We ran r²SCAN+D3(BJ) on intermetallic Ti₄Nb₃ (space group #139) and found that its formation energy is 0.06 eV/atom.

When BeTlBr₃ (beryllium thallium bromide) (space group #12) is calculated with r2SCAN, the formation energy is -1.22 eV/atom.

We ran HSE06 on Cu4ZrS4 (space group I-42m) and found that its formation energy is -0.75 eV/atom.

When Pt4B (space group R-3m) is calculated with HSE06 (remark: doubtful: it includes the strain energy of another functional's geometry), the formation energy is -0.22 eV/atom.

We ran PET-MAD-S 1.6 (machine-learned potential) on Cu₄Cd₂SiGeSe₄Te₄ (space group #1) and found that its formation energy is -0.33 eV/atom.

When RbKCdO₂ (rubidium potassium cadmium oxide) (space group #107) is calculated with r2SCAN, the formation energy is -1.22 eV/atom.

We ran BEEF-vdW on In5P2Sb3 (space group Immm) (remark: doubtful: it includes the strain energy of another functional's geometry) and found that its formation energy is 0.08 eV/atom.

We ran PET-OMAD-S (machine-learned potential) on intermetallic LaIrAl (space group #62) and found that its formation energy is -0.82 eV/atom.